Computed values

Compound  Space group  Case  Theory  Remark  Result
Ti-Ru-Ag-Al compound TiRuAgAl  #119  (100) slab, 7.5 Å slab  r2SCAN  -  mean density of states in a window of roughly ±0.2 eV centred on EF 0.509 states/eV per atom
YInI₆ (yttrium indium iodide)  -  sheet  HSE06  -  E_vac − E_VBM 7.21 eV
Pd-Ag compound Pd₅Ag₃  #69  (110) slab, 11.4 Å slab  TM  -  mean density of states in a window of roughly ±0.2 eV centred on EF 0.822 states/eV per atom
Y₆PbGeC₂  #225  -  PET-MAD-S 1.6 (machine-learned potential)  -  bulk modulus 82 GPa
NaO₂ (sodium oxide)  #205  (110) slab, 7.7 Å slab  HSE06  -  E_vac − E_VBM 5.12 eV
BeHg2ZnSeTe3  Pm  -  PBEsol  -  average distance from Hg to its 4 nearest neighbors 2.753 Å; average distance from Be to its 4 nearest neighbors 2.422 Å
MgSiO₃ perovskite  -  Bi at the Mg position, 1 in every 8 substituted  LDA  doubtful: it includes the strain energy of another functional's geometry  substitutional energy 9.47 eV
BaBS₃  #1  neutral missing S atom (site 1 of 6), supercell of 30 atoms  HSE06  -  mean outward NN displacement Δr around the defect -0.532 Å; largest host-atom relaxation distance 1.078 Å